Within rev-vdW-DF2//r2SCAN+rVV10, the (10-10) face of beta-Si3N4, initially unpassivated, after 0.8 N per square nanometer are each substituted with 3 F (1.32 nm² cell) (remark: a rebuilt layer, which a real surface needn't reach) is found to have a vacuum potential energy step change from the unmodified surface, relative to the deep-slab potential of 0.17 eV. a rearranged, initially bare monoclinic HfO2(001) surface at an adsorbed HBr coverage of 11.4 nm⁻² (1.05 nm² cell) was studied in HSE06//r2SCAN+rVV10 (remark: a rebuilt layer, which a real surface needn't reach), where its vacuum potential energy step change from the unmodified surface, relative to the deep-slab potential equals 0.64 eV.